Calculated properties

r2SCAN+rVV10 with dielectric-dependent hybrid r2SCAN band edges gives a film of ZnGeAs2 (110) (I-42d) on InGaP2 (112) (P-4m2) [zincblende (110)], fit 2 (remark: not checked against measurements) a valence band lineup (film measured from the substrate) of 0.50 eV and a conduction band lineup (film measured from the substrate) of -0.42 eV.
r2SCAN+rVV10 with HSE06 band edges gives Rh(111) on Ca-ended CaSnO3(010) (orthorhombic perovskite structure) a barrier height ΦBn of 0.81 eV.
r2SCAN+rVV10 gives RuAl2 (001) (Fddd) on top of KO (111) (Cmce) a work of separation of 0.46 J/m2, a minimum atom–atom distance between film and substrate of 3.20 Å and an interfacial dipole energy of 2.51 eV.
r²SCAN gives a GaN channel with an amorphous Y0.7La0.3O1.5 dielectric (remark: a learned potential made the glass) a mass density of the insulator of 5.296 g/cc and an ε∞ of the gate dielectric of 3.873.
r²SCAN gives Tm on top of ZnO (10-10) a γ_int of -8.47 J/m2.
r2SCAN+rVV10 gives CuS2 (100) (Pa-3) on top of Al2O3 (100) (C2/m) (remark: this method failed a lab check: work of separation) a work of separation of 0.41 J/m2.
r²SCAN predicts that crystalline HfAlC2/amorphous ZrO2, with 7 interfacial O atoms per nm² (remark: a learned potential made the glass; this method failed its lab check) has an effective work function of the metal on the dielectric of 4.337 eV.
r2SCAN+rVV10 gives Se (10-10) (P3121) on top of Dy2O2Te (103) (I4/mmm) a work of separation of 0.41 J/m2, a minimum atom–atom distance between film and substrate of 2.64 Å and an interfacial dipole energy of 0.33 eV.
r2SCAN+rVV10 predicts that sinoite-type Si2N2O (010) covered by In (101) (remark: this method failed its lab check) has a work of separation of 1.04 J/m2, a work of adhesion Wad (at most 2γ_metal) of 1.03 J/m2 and a contact angle θ of 0 deg.
r2SCAN+rVV10 gives Pbcn W2C(101) on R-3m NaTmS2(0001) a minimum atom–atom distance between film and substrate of 2.39 Å and an interfacial dipole energy of 3.15 eV.
r2SCAN+rVV10 with HSE06 band edges gives a film of MoO3 (100) (Pnma) on Ga2AsP (100) (P-4m2) [zincblende (110)] a valence band lineup (film measured from the substrate) of -2.97 eV and a conduction band lineup (film measured from the substrate) of -1.53 eV.
a dielectric-dependent hybrid with spin–orbit coupling predicts that a KNbO3/LaAlxSc1−xO3 (x = 0.25) heterostructure on LaAl0.25Sc0.75O3(001) (remark: this method failed a lab check: barrier for electrons) has a conduction band lineup (second layer measured from the first layer) of 3.271 eV.
r2SCAN+rVV10 gives CuAl (11-2) (C2/m) on top of RbSmSe2 (10-14) (R-3m) (remark: this method failed a lab check: work of separation) a work of separation of 0.84 J/m2.
r2SCAN+rVV10 with HSE06 band edges predicts that F-43m InP(110) on Fm-3m ZrO2(110) has a valence band lineup (film measured from the substrate) of 2.68 eV and a conduction band lineup (film measured from the substrate) of -0.93 eV.
r2SCAN+rVV10 with HSE06 band edges predicts that a film of MoS2 (0001) (R3m) on InSe (0001) (R3m) has a valence band lineup (film measured from the substrate) of 0.18 eV and a conduction band lineup (film measured from the substrate) of 0.46 eV.
r2SCAN with HSE06 band edges gives NiSb2 on top of 4H-SiC (000-1) (remark: this method failed its lab check) a barrier height ΦBn of 1.28 eV and a barrier height ΦBp of 1.86 eV.